low-density amorphous InGaZnO₄ (5.53 g/cm³), O atom (bonded to 4 In; 3.43 Å from the defect) at interstitial H (charge +1; as a hydroxyl; nearest metals Zn at 2.5 Å, In at 2.6 Å, In at 2.6 Å, In at 2.7 Å and Ga at 2.9 Å) by LAK on r2SCAN geometries (remark: such values missed their lab check; a learned potential made the glass) → ¹⁷O quadrupolar coupling constant C_Q 3.17 MHz